First-principles data

Q: What does HSE06 on r2SCAN geometries give for a Zn atom (bonded to 4 O; 3.35 Å from the defect) at interstitial H (charge -1; as a hydroxyl; nearest metals Zn at 2.5 Å, Ga at 2.6 Å, Zn at 2.6 Å, Ga at 2.8 Å and In at 2.8 Å) in amorphous InGaZnO4 (cooled at 270 K/ps) (remark: such values missed their lab check; a learned potential made the glass; it may ionize in a larger cell; metals trap two of the electrons, and in HSE06 such forms are almost never as stable as charge +1)?
A: The ⁶⁷Zn quadrupole coupling constant (C_Q) is 19.5 MHz.